According to HSE06 on r²SCAN geometries, an O atom (bonded to 1 Ga and 2 Zn at 1.76 to 1.93 Å) in amorphous multicomponent oxide with In, Ga and Zn cations in a mole ratio of 2:1:1 (quenched, defect-free, sample ID 7) (remark: such values missed their lab check; a learned potential made the glass) has a quadrupole coupling C_Q of ¹⁷O of 4.89 MHz.